DFT results

| Formula | Symmetry | System | Theory | Remark | Result |
|---|---|---|---|---|---|
| TiC | P-6m2 | - | DFT (r2SCAN) | without LO-TO splitting | highest Γ-point phonon frequency 423 cm-1 |
| epsilon-Ag3Sn | #59 | +2% biaxial strain parallel to (001) | SCAN+rVV10 | - | electronic density of states near the Fermi level (within about 0.2 eV) 0.234 states/eV per atom; ⟨σ_∥⟩ (tension positive) 2.354 GPa |
| Y2SnN2 | I4/mmm | - | MACE-MPA-0 (machine-learned potential) | doubtful: it relaxed to a cell whose proportions differ from the given one's by over 8% | isotropic shear modulus μ (Hill approximation) 25.55 GPa; VRH Young's modulus 67.45 GPa; elastic tensor component C11 242.7 GPa; elastic tensor component C12 48.32 GPa; elastic tensor component C13 39.62 GPa; elastic tensor component C33 38.36 GPa |
| YTaGe | #129 | same cell size and shape as YZrGe | DFT (r2SCAN) | - | avg. NN distance r_NN 2.913 Å; mean Ta-site bond distance (CN = 8) 2.900 Å |
| Li3AlGa2O6 | #12 | - | MACE-MPA-0 (machine-learned potential) | - | isotropic shear modulus μ (Hill approximation) 87.62 GPa; VRH Young's modulus 217.0 GPa; Hill-averaged Poisson ratio 0.238; polycrystalline longitudinal sound velocity 7.582 km/s; aggregate shear-wave velocity V_S 4.443 km/s; Debye temperature Θ_D from the average sound velocity 709.6 K |
| ordered Mg2.5Cd0.5Zn2Sn | #139 | - | PET-OMat-S (machine-learned potential) | without LO-TO splitting | highest Γ-point phonon frequency 233 cm-1 |
| Sn5STe4 | R-3m | - | DFT-PBEsol | - | bulk modulus K 49 GPa |
| ordered Ge0.25Si0.75 | #59 | -1.5% biaxial strain parallel to (001) | GFN1-xTB (tight binding) | - | energy relative to the unstrained structure 4.042 meV atom⁻¹; ⟨σ_∥⟩ (tension positive) -1.935 GPa |
| ordered In0.5Al0.5P0.25Sb0.75 | #115 | - | DFT-PBEsol | - | bulk modulus K 53 GPa |
| CaZn3SeTe3 | #160 | +0.8% biaxial strain parallel to (0001) | DFT (r2SCAN) | - | (0001) out-of-plane strain -0.536 % |
| BeCd3TeSe3 | #160 | - | hybrid DFT (HSE06) | - | highest Gamma-point phonon wavenumber of the calculated cell 416.8 cm-1; ΔE_mix vs. P-43m BeCd3Se4 and P-43m BeCd3Te4 13.81 meV atom⁻¹ |
| Sr4SbBiO | #107 | - | DFT (r2SCAN) | - | atomic volume 31.4 A^3/atom |
| Sc3IrGa2AlGe2 | #38 | - | MS-B86bl | - | atomic volume 17.5 A^3/atom |
| Cu3Al2 | #139 | same cell size and shape as Pd3Al2 | r2SCAN-L | - | electronic density of states near the Fermi level (within about 0.2 eV) 0.216 states/eV per atom |
| TiCoSi | #186 | - | hybrid DFT (HSE06) | without LO-TO splitting | highest Γ-point phonon frequency 397 cm-1 |
| PtRu3 | #221 | - | PET-OMat-S (machine-learned potential) | without LO-TO splitting | highest Γ-point phonon frequency 172 cm-1 |